Calculated properties

According to HSE06 on r2SCAN geometries, an O atom (bonded to 1 In, 1 Ga and 1 Zn; 3.83 Å from the defect) at interstitial H (charge -1; as a hydroxyl; nearest metals Ga at 2.3 Å, Ga at 2.4 Å, Ga at 3.0 Å, Ga at 3.0 Å and Ga at 3.1 Å) in a-InGaZnO₄ (low density, 5.53 g/cc) (remark: such values missed their lab check; a learned potential made the glass; metals trap two of the electrons, and in HSE06 such forms are almost never as stable as charge +1; includes a lasting rearrangement of the glass) has a C_Q (e²qQ/h) of ¹⁷O of -5.10 MHz.